Calculated properties

Compound; Space group; System; Method; Remark; Surface energy γ [J m-2]
CaPtGe; P21/c, no. 14; (001)-oriented surface, 13.9 Å slab; r2SCAN+SOC; doubtful: it includes the strain energy of another functional's geometry; 1.38
YNiCuZn; R3m, no. 160; (11-20)-oriented surface, 8.3 Å slab; rMS-RPBEl; doubtful: it includes the strain energy of another functional's geometry; 1.37
full-Heusler TiMn2Al; -; (110)-oriented surface, 4.2 Å slab; PBEsol+SOC; doubtful: it includes the strain energy of another functional's geometry; 2.41
BaCaZnP2; Cmc21; (100) surface, 4.2 Å film; HSE; -; 0.71
Ni3Sb2As2; P21/c, no. 14; (010)-oriented surface, 6.4 Å slab; HISS; doubtful: it includes the strain energy of another functional's geometry; 0.98
InGa3N2Sb2; Cm, no. 8; (010)-oriented surface, 9.5 Å slab; HSE; doubtful: it includes the strain energy of another functional's geometry; 0.21
BaIrIn2; Cmcm; (001) surface, 12.1 Å film; MACE-MPA-0 (machine-learned potential); -; 0.66
TiIr2In; P4/mmm, no. 123; (110)-oriented surface, 6.3 Å slab; MACE-MPA-0 (machine-learned potential); -; 1.63
MnBiO4; Cmmm, no. 65; (010)-oriented surface, 6.7 Å slab; GGA-PBEsol; -; 0.59
Ti6CSb2; Fm-3m, no. 225; (101)-oriented surface, 4.8 Å slab; HISS; doubtful: it includes the strain energy of another functional's geometry; 1.48
V8Au; I4/mmm, no. 139; (100)-oriented surface, 17.7 Å slab; r2SCAN+SOC; doubtful: it includes the strain energy of another functional's geometry; 3.02
Mg2SnSiP4; I-4, no. 82; (100)-oriented surface, 5.8 Å slab; HSE; -; 0.80
Ta2MoGe2Si4; C2, no. 5; (001)-oriented surface, 6.6 Å slab; r2SCAN+SOC; doubtful: it includes the strain energy of another functional's geometry; 2.06
PdNi2P; Cmcm, no. 63; (001)-oriented surface, 13.0 Å slab; r²SCAN; -; 2.04
Li2SiO3; Cmc21; (110) surface, 9.3 Å film; rigid-ion Morse (force field); -; 0.99
MoNiCu2; P4mm, no. 99; (110)-oriented surface, 7.3 Å slab; MS-PBEl; doubtful: it includes the strain energy of another functional's geometry; 2.20
WRh; P4/mmm, no. 123; (110)-oriented surface, 5.8 Å slab; GGA-PBEsol; -; 3.51
SrCaCu2As2; P-3m1, no. 164; (11-20)-oriented surface, 6.3 Å slab; r²SCAN; -; 1.08
Pt2Ni; I4/mmm, no. 139; (001)-oriented surface, 16.5 Å slab; MEAM (force field); -; 2.02
B5P2AsSb2; Imm2, no. 44; (010)-oriented surface, 6.8 Å slab; optB86b-vdW; doubtful: it includes the strain energy of another functional's geometry; 1.53
V4AuSiC2; P-6m2; (11-20) surface, 4.4 Å film; rMS-RPBEl; doubtful: it includes the strain energy of another functional's geometry; 2.46
WRuGe2; Fm-3m, no. 225; (110)-oriented surface, 8.6 Å slab; r2SCAN+D3(BJ)-ATM; -; 1.38
Nb2CN; P3m1, no. 156; (11-20)-oriented surface, 4.6 Å slab; GGA-PBEsol; -; 2.96
ordered InAs0.5Sb0.5; P4/nmm, no. 129; (100)-oriented surface, 8.5 Å slab; GGA-PBEsol; -; 0.39